Computed values

Formula; Case; Theory; Remark; Reactive adsorption energy from the gas (negative if exothermic) [eV]
EtOH adsorbed on β-Si3N4(0001) with 6.0 Cl and 6.0 NH per nm²; coverage 0.67 per nm², reacted: split into C2H5O (on Si) and HCl (with Cl from the surface, unbound), 1 O-H bond opened; r2SCAN+rVV10; "not checked against measurements; other products may be lower"; -0.60
SiF4/Ta(110), clean surface; coverage 0.81 per nm², reacted: split into SiF3 (on Ta) and F (on Ta), 1 Si-F bond opened; rev-vdW-DF2; "the same calculation in r2SCAN+rVV10 missed its lab check; other products may be lower"; -1.75
H2 on pristine rutile-type SnO2(110); coverage 0.78 per nm², reacted: split into H (on O) and H (on Sn), 1 H-H bond opened; r2SCAN+rVV10; "depends on the slab's thickness; other products may be lower"; -1.33
In(CH3)3 adsorbate on the bare Ni(100) surface; coverage 1.04 per nm², reacted: split into InCH3 (on Ni) and 2 × CH3 (on Ni), 2 In-C bonds opened; r2SCAN+rVV10; "this method missed its lab check; other products may be lower"; -3.38
MoF6 adsorbed on GaN(0001), with OH on three in four of the top Ga atoms and H2O on the rest; coverage 0.95 per nm², reacted: MoOF6 (with O from the surface, on Ga); ωB97M-V//r2SCAN+rVV10; "not checked against measurements; the slab has an unscreened polarization field; the surface is metastable, as it has a lower form; other products may be lower"; -2.30
SiHCl3 on the fluorinated (111) surface of bixbyite Y2O3 carrying 3.1 bridging F atoms per nm²; coverage 0.52 per nm², reacted: split into SiHCl2 (on O and Y) and Cl (on Y), 1 Si-Cl bond opened; RPBE-D3//r2SCAN+rVV10; "not checked against measurements; other products may be lower"; -2.60
acetic acid adsorbed on α-cristobalite SiO2(101) with 4.9 Si-H per nm²; coverage 0.61 per nm², reacted: C2H5O2 (with H from the surface, on Si); rev-vdW-DF2//r2SCAN+rVV10; "not checked against measurements; other products may be lower"; -1.30
SiMe3Cl adsorbed on TiN(111), with a full layer of F in the places of the next N; coverage 1.08 per nm², reacted: split into SiC3H9F (with F from the surface, unbound) and Cl (on Ti), 1 Si-Cl bond opened; rev-vdW-DF2; "not checked against measurements; an idealized termination; other products may be lower"; -0.79